DFT results

crystal, symmetry, case, theory, remark, A_dip(⁴⁷Ti) (A∥ = A_iso + 2A_dip) [MHz]
ordered Hf₀.₅Zr₀.₅O₂, Pc, "F_O-Ti_Hf associate, polar orthorhombic phase, Hf and Zr in alternate (001) planes, charge +2, spin 1/2, on the O site with 1 Hf and 2 Zr at a mean 2.11 Å, about C1 symmetry, nucleus: Ti with 6 O at 1.88 to 2.11 Å and 1 F at 2.44 Å, part of the defect, 2.1 Å from the atom with the most spin", r2SCAN on HSE06 geometries, "transition-metal guests' couplings missed their lab check; the orbital term is left out, and may be large; in a test radical the isotropic part was over 25% off the all-electron value", 0.18
2H-aluminium nitride, -, "Ca_Al-Ti_Al associate, charge -1, spin 1/2, about Cs symmetry, nucleus: Ti with 4 N at 1.90 to 2.05 Å, part of the defect and with the most spin", r2SCAN on HSE06 geometries, "transition-metal guests' couplings missed their lab check; the orbital term is left out, and may be large; in a test radical the isotropic part was over 25% off the all-electron value", 14.3
cubic Y2O3, Ia-3, "Ti on Y's site, charge 0, spin 1/2, on the Y site with 6 O at a mean 2.28 Å, about S6 symmetry, nucleus: Ti with 6 O at 2.14 to 2.16 Å, part of the defect and with the most spin", HSE06, "transition-metal guests' couplings missed their lab check; the orbital term is left out, and may be large", -16.6
4H-carborundum, P6₃mc, "Mg_Si-Ti_Si associate, 4H polytype, charge 0, spin 1, on the quasi-cubic site of Si and the quasi-cubic site of Si, about C1 symmetry, nucleus: Ti with 4 C at 1.91 to 2.03 Å, part of the defect, 4.98 Å from the atom with the most spin", r2SCAN on HSE06 geometries, "transition-metal guests' couplings missed their lab check; the ground state is unsure; the orbital term is left out, and may be large; in a test radical the isotropic part was over 25% off the all-electron value", 0.25
m-zirconium(IV) oxide, -, "Si_Zr-Ti_Zr associate, charge -1, spin 1/2, about C1 symmetry, nucleus: Ti with 7 O at 2.01 to 2.37 Å and 1 Si at 2.84 Å, part of the defect and with the most spin", r2SCAN on HSE06 geometries, "transition-metal guests' couplings missed their lab check; the orbital term is left out, and may be large; in a test radical the isotropic part was over 25% off the all-electron value", 15.4
rock-salt magnesium monoxide, -, "Ga_Mg-Ti_Mg associate, charge -1, spin 1, about C2v symmetry, nucleus: Ti with 6 O at 2.16 to 2.28 Å, part of the defect and with the most spin", r2SCAN on HSE06 geometries, "transition-metal guests' couplings missed their lab check; the orbital term is left out, and may be large; in a test radical the isotropic part was over 25% off the all-electron value", -6.67
zinc-blende boron nitride, -, "point defect Ti_B, charge 0, spin 1/2, about D2d symmetry, nucleus: Ti with 4 N at 1.85 Å, part of the defect and with the most spin", PBEsol on HSE06 geometries, "transition-metal guests' couplings missed their lab check; the orbital term is left out, and may be large", 14.2
zircon-type hafnium(IV) silicate, -, "P_Si-Ti_Hf associate, charge -1, spin 1, about Cs symmetry, nucleus: Ti with 7 O at 2.13 to 2.46 Å, part of the defect and with the most spin", DD-PBE0 on HSE06 geometries, "transition-metal guests' couplings missed their lab check; the orbital term is left out, and may be large", -5.66